First-principles data

Calculations on ZB gallium arsenide with r2SCAN yield a TO phonon at Γ of 265 cm⁻¹. As measured, GaAs (F-43m) has a zone-centre TO phonon of 8.06 THz (cubic). Calculations on cubic hafnium(IV) nitride with vdW-DF3-opt2 yield an energy of formation of -1.80 eV per atom.